Computed values

FeScSi [I4/mmm]; r²SCAN; compression modulus 116 GPa
Ag$_2$CaMg$_5$(010) surface [Immm], 13.0 Å thick film; mBEEF (remark: doubtful: it includes the strain energy of another functional's geometry); surface energy σ 0.80 J m-2
Al$_6$FeRu [Pmn2$_1$]; r²SCAN-L (remark: doubtful: it includes the strain energy of another functional's geometry); ΔH$_{mix}$ relative to FeAl$_3$ (P42/mnm) and RuAl$_3$ (P42/mnm) 5.902 meV per atom
Au$_3$Ni [P4/mmm]; r²SCAN; lattice parameter a 2.926 angstrom; c-axis lattice parameter 7.348 angstrom
Mo$_5$W$_4$(110) surface [I4/mmm], 20.0 Å thick film; EAM (force field); surface energy σ 2.29 J m-2
Al$_4$Ga$_2$PdY [P4/mmm], neutral Al-on-Y antisite defect (Al$_\text{Y}$), relative to the pure elements, supercell of 32 atoms; MACE-MPA-0 (machine-learned potential); defect formation energy 3.18 eV
silicon ditelluride, two-dimensional crystal; TPSS; electron affinity χ 3.58 eV
In$_3$Zr$_2$ [P4/m]; PET-OMat-S (machine-learned potential); compression modulus 84 GPa
Mg3Ge2 [P43212], (100) surface, 8.0 Å film; GGA-PBEsol; surface energy σ 0.71 J m-2
Fr2Na3Br5 [C2/m]; GGA-PBEsol (remark: doubtful); hole effective mass (harmonic mean over directions) 1.348 m_0
theta-tantalum nitride(11-20) surface [P-6m2], 5.9 Å thick film; optB88-vdW; electronic density of states near the Fermi level (within about 0.2 eV) 0.577 states/eV per atom
PtAu3 [Pmmm]; r²SCAN+SOC; atomic volume 16.8 A^3/atom